Relaxed structures from a DFT study of a neutral Pb atom on Si's site in clean Si(001)-2×1

They can include metastable forms and reference structures, such as a clean host or a free molecule. Learned potentials proposed many of the starting structures, and made any amorphous part.

A slab (H32PbSi223), relaxed in r2SCAN+rVV10 with the first 64 atoms held:
256
Lattice="15.3748 0 0 0 15.3748 0 0 0 32.5" pbc="T T F"
H 1.133 1.922 6
H 2.711 1.922 6
H 4.977 1.922 6
H 6.554 1.922 6
H 8.82 1.922 6
H 10.398 1.922 6
H 12.664 1.922 6
H 14.242 1.922 6
H 1.133 5.766 6
H 2.711 5.766 6
H 4.977 5.766 6
H 6.554 5.766 6
H 8.82 5.766 6
H 10.398 5.766 6
H 12.664 5.766 6
H 14.242 5.766 6
H 1.133 9.609 6
H 2.711 9.609 6
H 4.977 9.609 6
H 6.554 9.609 6
H 8.82 9.609 6
H 10.398 9.609 6
H 12.664 9.609 6
H 14.242 9.609 6
H 1.133 13.453 6
H 2.711 13.453 6
H 4.977 13.453 6
H 6.554 13.453 6
H 8.82 13.453 6
H 10.398 13.453 6
H 12.664 13.453 6
H 14.242 13.453 6
Si 0 1.922 6.968
Si 3.844 1.922 6.968
Si 7.687 1.922 6.968
Si 11.531 1.922 6.968
Si 0 5.766 6.968
Si 3.844 5.766 6.968
Si 7.687 5.766 6.968
Si 11.531 5.766 6.968
Si 0 9.609 6.968
Si 3.844 9.609 6.968
Si 7.687 9.609 6.968
Si 11.531 9.609 6.968
Si 0 13.453 6.968
Si 3.844 13.453 6.968
Si 7.687 13.453 6.968
Si 11.531 13.453 6.968
Si 0 0 8.327
Si 3.844 0 8.327
Si 7.687 0 8.327
Si 11.531 0 8.327
Si 0 3.844 8.327
Si 3.844 3.844 8.327
Si 7.687 3.844 8.327
Si 11.531 3.844 8.327
Si 0 7.687 8.327
Si 3.844 7.687 8.327
Si 7.687 7.687 8.327
Si 11.531 7.687 8.327
Si 0 11.531 8.327
Si 3.844 11.531 8.327
Si 7.687 11.531 8.327
Si 11.531 11.531 8.327
Si 1.923 0 9.681
Si 5.766 0 9.688
Si 9.609 0 9.68
Si 13.453 0 9.688
Si 1.922 3.844 9.681
Si 5.766 3.844 9.687
Si 9.609 3.844 9.68
Si 13.453 3.844 9.688
Si 1.922 7.687 9.681
Si 5.766 7.687 9.688
Si 9.609 7.687 9.68
Si 13.453 7.687 9.688
Si 1.922 11.532 9.682
Si 5.766 11.531 9.688
Si 9.609 11.531 9.681
Si 13.452 11.531 9.688
Si 1.923 1.922 11.035
Si 5.767 1.922 11.048
Si 9.609 1.922 11.035
Si 13.452 1.922 11.049
Si 1.922 5.766 11.037
Si 5.766 5.765 11.05
Si 9.609 5.765 11.035
Si 13.452 5.765 11.05
Si 1.923 9.609 11.036
Si 5.767 9.609 11.049
Si 9.609 9.609 11.036
Si 13.452 9.609 11.05
Si 1.922 13.454 11.039
Si 5.766 13.453 11.05
Si 9.608 13.453 11.035
Si 13.451 13.453 11.049
Si 0.009 1.921 12.398
Si 3.838 1.923 12.4
Si 7.696 1.922 12.401
Si 11.522 1.923 12.401
Si 0.007 5.765 12.402
Si 3.837 5.765 12.402
Si 7.696 5.765 12.402
Si 11.522 5.765 12.402
Si 0.008 9.608 12.401
Si 3.837 9.609 12.4
Si 7.696 9.608 12.402
Si 11.522 9.61 12.402
Si 0.005 13.454 12.401
Si 3.838 13.453 12.404
Si 7.696 13.453 12.403
Si 11.52 13.454 12.401
Si 0.005 0.002 13.76
Si 3.832 0.003 13.76
Si 7.697 0.001 13.762
Si 11.511 0.002 13.76
Si 0.015 3.841 13.759
Si 3.837 3.843 13.761
Si 7.705 3.842 13.761
Si 11.52 3.844 13.762
Si 0.007 7.687 13.761
Si 3.829 7.688 13.759
Si 7.697 7.686 13.762
Si 11.512 7.687 13.76
Si 0.016 11.531 13.758
Si 3.839 11.529 13.762
Si 7.705 11.53 13.76
Si 11.52 11.532 13.76
Si 5.764 0.004 15.097
Si 9.603 0.004 15.149
Si 13.443 0.011 15.093
Si 1.927 3.838 15.142
Si 5.773 3.842 15.095
Si 9.612 3.844 15.149
Si 13.457 3.844 15.092
Si 1.918 7.684 15.142
Si 5.761 7.687 15.095
Si 9.604 7.687 15.148
Si 13.445 7.689 15.093
Si 1.928 11.529 15.141
Si 5.775 11.528 15.097
Si 9.613 11.531 15.148
Si 13.457 11.535 15.089
Si 1.918 15.37 15.138
Si 5.767 5.764 16.442
Si 13.451 5.766 16.438
Si 5.772 9.606 16.448
Si 13.446 9.614 16.439
Si 5.771 13.453 16.441
Si 13.461 13.461 16.431
Si 1.916 1.912 16.508
Si 5.772 1.925 16.45
Si 9.606 1.925 16.524
Si 13.436 1.93 16.451
Si 1.922 5.76 16.51
Si 9.608 5.765 16.52
Si 1.919 9.607 16.509
Si 9.609 9.608 16.52
Si 1.933 13.45 16.51
Si 9.61 13.455 16.515
Si 3.876 1.9 17.828
Si 15.33 1.917 17.829
Si 3.881 5.75 17.833
Si 7.646 5.765 17.843
Si 11.57 5.768 17.838
Si 15.336 5.764 17.829
Si 3.879 9.603 17.829
Si 11.567 9.615 17.844
Si 15.331 9.61 17.828
Si 3.891 13.442 17.84
Si 7.651 13.456 17.84
Si 11.579 13.466 17.823
Si 15.347 13.455 17.825
Si 7.653 1.93 17.858
Si 11.554 1.943 17.862
Si 7.655 9.603 17.851
Si 7.66 0 19.207
Si 11.617 0.003 19.194
Si 3.858 3.817 19.182
Si 15.278 3.838 19.18
Si 7.607 3.858 19.221
Si 11.53 3.873 19.232
Si 3.916 7.678 19.179
Si 7.665 7.677 19.215
Si 11.614 7.685 19.197
Si 15.331 7.688 19.185
Si 3.886 11.517 19.198
Si 7.613 11.533 19.199
Si 15.304 11.535 19.18
Si 11.577 11.554 19.184
Si 3.939 15.361 19.201
Si 15.351 15.371 19.189
Si 9.647 0.035 20.441
Si 1.873 3.825 20.42
Si 1.94 7.687 20.417
Si 1.898 11.523 20.429
Si 9.597 11.589 20.421
Si 1.961 15.368 20.431
Si 9.552 3.95 20.511
Si 9.656 7.708 20.457
Si 13.44 11.541 20.649
Si 5.71 3.798 20.657
Si 13.419 3.846 20.665
Si 5.781 7.685 20.654
Si 13.482 7.681 20.671
Si 5.745 11.507 20.676
Si 5.807 15.358 20.687
Si 13.494 15.368 20.659
Si 1.847 5.758 21.73
Si 9.643 9.666 21.722
Si 1.927 1.913 21.77
Si 9.622 1.972 21.752
Si 1.932 9.6 21.763
Si 1.933 13.444 21.76
Si 9.619 13.493 21.794
Si 9.604 5.871 21.911
Si 13.467 1.916 22.048
Si 5.581 5.74 21.987
Si 13.475 9.623 22.041
Si 5.783 1.9 22.102
Si 13.442 5.756 22.082
Si 5.783 9.579 22.08
Si 5.777 13.423 22.084
Si 13.466 13.45 22.067
Si 7.861 9.632 23.247
Si 3.738 1.795 23.328
Si 11.443 1.83 23.275
Si 7.855 1.875 23.305
Si 0.109 2.017 23.31
Si 0.085 5.651 23.308
Si 3.621 5.861 23.27
Si 3.742 9.477 23.315
Si 11.455 9.53 23.271
Si 0.115 9.713 23.302
Si 0.123 13.339 23.303
Si 3.738 13.536 23.311
Si 11.448 13.571 23.327
Si 11.459 5.888 23.381
Si 7.792 13.222 23.354
Pb 7.481 5.47 23.825
Si 2.813 3.814 24.039
Si 0.979 7.68 24.041
Si 2.855 11.507 24.046
Si 10.557 11.538 24.034
Si 8.729 15.218 24.006
Si 0.997 15.367 24.048
Si 10.593 3.831 24.096
Si 8.814 7.657 24.077
Si 10.936 0.018 24.77
Si 0.599 3.834 24.767
Si 3.198 7.663 24.767
Si 11.034 7.753 24.812
Si 8.342 11.41 24.772
Si 0.633 11.523 24.763
Si 3.217 15.351 24.772
Si 8.501 3.372 25.08

A slab (H32PbSi223), relaxed in r2SCAN+rVV10 with the first 64 atoms held:
256
Lattice="15.3748 0 0 0 15.3748 0 0 0 32.5" pbc="T T F"
H 1.133 1.922 6
H 2.711 1.922 6
H 4.977 1.922 6
H 6.554 1.922 6
H 8.82 1.922 6
H 10.398 1.922 6
H 12.664 1.922 6
H 14.242 1.922 6
H 1.133 5.766 6
H 2.711 5.766 6
H 4.977 5.766 6
H 6.554 5.766 6
H 8.82 5.766 6
H 10.398 5.766 6
H 12.664 5.766 6
H 14.242 5.766 6
H 1.133 9.609 6
H 2.711 9.609 6
H 4.977 9.609 6
H 6.554 9.609 6
H 8.82 9.609 6
H 10.398 9.609 6
H 12.664 9.609 6
H 14.242 9.609 6
H 1.133 13.453 6
H 2.711 13.453 6
H 4.977 13.453 6
H 6.554 13.453 6
H 8.82 13.453 6
H 10.398 13.453 6
H 12.664 13.453 6
H 14.242 13.453 6
Si 0 1.922 6.968
Si 3.844 1.922 6.968
Si 7.687 1.922 6.968
Si 11.531 1.922 6.968
Si 0 5.766 6.968
Si 3.844 5.766 6.968
Si 7.687 5.766 6.968
Si 11.531 5.766 6.968
Si 0 9.609 6.968
Si 3.844 9.609 6.968
Si 7.687 9.609 6.968
Si 11.531 9.609 6.968
Si 0 13.453 6.968
Si 3.844 13.453 6.968
Si 7.687 13.453 6.968
Si 11.531 13.453 6.968
Si 0 0 8.327
Si 3.844 0 8.327
Si 7.687 0 8.327
Si 11.531 0 8.327
Si 0 3.844 8.327
Si 3.844 3.844 8.327
Si 7.687 3.844 8.327
Si 11.531 3.844 8.327
Si 0 7.687 8.327
Si 3.844 7.687 8.327
Si 7.687 7.687 8.327
Si 11.531 7.687 8.327
Si 0 11.531 8.327
Si 3.844 11.531 8.327
Si 7.687 11.531 8.327
Si 11.531 11.531 8.327
Si 1.922 0 9.681
Si 5.766 0 9.688
Si 9.609 0 9.68
Si 13.453 0 9.688
Si 1.922 3.844 9.681
Si 5.766 3.844 9.688
Si 9.609 3.844 9.68
Si 13.453 3.844 9.688
Si 1.922 7.687 9.68
Si 5.766 7.687 9.688
Si 9.61 7.687 9.68
Si 13.453 7.687 9.688
Si 1.922 11.532 9.682
Si 5.766 11.531 9.688
Si 9.609 11.531 9.68
Si 13.453 11.531 9.688
Si 1.922 1.922 11.036
Si 5.767 1.922 11.049
Si 9.61 1.922 11.035
Si 13.453 1.922 11.05
Si 1.922 5.766 11.037
Si 5.766 5.766 11.049
Si 9.609 5.766 11.035
Si 1.922 9.609 11.035
Si 5.766 9.609 11.049
Si 9.609 9.609 11.035
Si 13.453 9.609 11.049
Si 1.921 13.453 11.039
Si 5.766 13.453 11.049
Si 9.608 13.453 11.035
Si 13.451 13.453 11.049
Si 13.453 5.766 11.05
Si 0.009 1.922 12.401
Si 3.837 1.923 12.4
Si 7.696 1.922 12.401
Si 11.523 1.923 12.401
Si 0.008 5.766 12.402
Si 3.837 5.766 12.401
Si 7.696 5.766 12.401
Si 11.522 5.766 12.402
Si 0.008 9.608 12.4
Si 3.837 9.609 12.4
Si 7.696 9.608 12.401
Si 11.522 9.609 12.401
Si 0.004 13.453 12.402
Si 3.837 13.453 12.403
Si 7.696 13.453 12.402
Si 11.521 13.453 12.401
Si 0.007 0.001 13.761
Si 3.832 0.003 13.76
Si 7.698 0.001 13.761
Si 11.513 0.001 13.759
Si 0.015 3.844 13.761
Si 3.837 3.844 13.76
Si 7.706 3.843 13.76
Si 11.522 3.845 13.762
Si 0.008 7.688 13.762
Si 3.83 7.687 13.76
Si 7.697 7.687 13.762
Si 11.513 7.687 13.76
Si 0.011 11.529 13.759
Si 3.836 11.53 13.76
Si 7.704 11.53 13.759
Si 11.519 11.531 13.759
Si 5.765 0.003 15.097
Si 9.605 0.002 15.148
Si 13.445 0.005 15.092
Si 1.927 3.844 15.143
Si 5.773 3.844 15.093
Si 9.613 3.845 15.148
Si 13.456 3.846 15.095
Si 1.92 7.688 15.143
Si 5.763 7.686 15.095
Si 9.605 7.687 15.148
Si 13.446 7.688 15.094
Si 1.924 11.532 15.14
Si 5.772 11.528 15.092
Si 9.612 11.529 15.147
Si 13.452 11.527 15.094
Si 1.92 15.372 15.14
Si 5.774 1.926 16.447
Si 13.444 1.926 16.445
Si 5.77 5.763 16.443
Si 13.45 5.768 16.443
Si 5.767 9.608 16.444
Si 13.437 9.606 16.447
Si 5.77 13.45 16.438
Si 13.46 13.454 16.432
Si 1.918 1.918 16.508
Si 9.612 1.924 16.52
Si 1.922 5.766 16.513
Si 9.612 5.766 16.52
Si 1.914 9.612 16.509
Si 9.606 9.608 16.52
Si 1.931 13.452 16.512
Si 9.612 13.453 16.514
Si 3.88 1.913 17.826
Si 15.333 1.92 17.829
Si 3.884 5.763 17.834
Si 7.652 5.766 17.844
Si 11.57 5.767 17.845
Si 15.336 5.767 17.834
Si 3.875 9.618 17.826
Si 7.649 9.606 17.845
Si 15.327 9.61 17.83
Si 3.892 13.445 17.839
Si 7.65 13.45 17.836
Si 11.579 13.456 17.825
Si 15.346 13.456 17.828
Si 7.658 1.928 17.85
Si 11.564 1.935 17.853
Si 11.556 9.598 17.856
Si 15.35 0 19.191
Si 3.864 3.831 19.183
Si 15.282 3.84 19.183
Si 7.627 3.852 19.216
Si 11.555 3.861 19.222
Si 3.905 7.698 19.176
Si 7.653 7.684 19.207
Si 11.582 7.671 19.227
Si 15.319 7.691 19.19
Si 3.893 11.526 19.207
Si 7.616 11.53 19.2
Si 11.578 11.54 19.188
Si 15.307 11.535 19.182
Si 3.935 15.37 19.191
Si 7.661 15.37 19.194
Si 11.623 15.372 19.188
Si 1.877 3.831 20.422
Si 1.931 7.693 20.417
Si 1.901 11.527 20.433
Si 9.598 11.547 20.426
Si 1.963 15.372 20.428
Si 9.649 15.365 20.425
Si 9.581 3.889 20.5
Si 9.608 7.658 20.495
Si 5.729 3.823 20.645
Si 5.772 7.716 20.644
Si 13.494 0.001 20.663
Si 13.43 3.848 20.675
Si 13.468 7.68 20.68
Si 5.756 11.522 20.688
Si 13.444 11.541 20.651
Si 5.805 15.365 20.668
Si 9.71 1.912 21.743
Si 1.839 5.764 21.73
Si 1.934 1.916 21.768
Si 1.938 9.605 21.766
Si 9.642 9.632 21.752
Si 1.941 13.451 21.762
Si 9.633 13.456 21.779
Si 9.628 5.778 21.923
Si 5.578 5.772 21.963
Si 13.479 9.625 22.047
Si 5.769 1.918 22.067
Si 13.464 1.917 22.064
Si 13.419 5.763 22.094
Si 5.797 9.598 22.102
Si 5.788 13.451 22.087
Si 13.476 13.453 22.061
Si 3.744 1.806 23.325
Si 7.843 1.852 23.254
Si 11.454 1.908 23.322
Si 0.116 2.023 23.308
Si 0.074 5.657 23.307
Si 3.623 5.879 23.254
Si 3.747 9.492 23.32
Si 11.467 9.526 23.297
Si 0.122 9.717 23.305
Si 7.864 9.751 23.313
Si 0.13 13.348 23.304
Si 7.821 13.321 23.337
Si 3.748 13.553 23.315
Si 11.458 13.563 23.314
Si 11.432 5.772 23.41
Pb 7.424 5.744 23.87
Si 1.008 0.002 24.048
Si 2.826 3.831 24.029
Si 0.982 7.68 24.043
Si 2.861 11.524 24.049
Si 8.822 15.286 24.032
Si 9.01 3.684 24.095
Si 8.927 7.847 24.119
Si 10.567 11.544 24.054
Si 11.02 0.03 24.75
Si 0.614 3.841 24.76
Si 11.187 3.797 24.773
Si 3.206 7.67 24.767
Si 11.123 7.71 24.804
Si 0.639 11.532 24.761
Si 8.345 11.535 24.801
Si 3.231 15.364 24.778
